Calculations on an added Cl atom (bonded to 1 Zr at 2.45 Å and 2 Hf at 2.52 to 2.84 Å; 0.6 Å into the orthorhombic Hf0.5Zr0.5O2 from the interface) at an O vacancy with added Cl (charge -1; 0.6 Å into the orthorhombic Hf0.5Zr0.5O2 from the interface) in a stack of orthorhombic Hf0.5Zr0.5O2(100) on amorphous SiO2 with HSE06 (remark: one small model of the interface; the alloy is an ordered stand-in) yield a net charge on Cl from ground-state IAO population analysis of -0.18 e.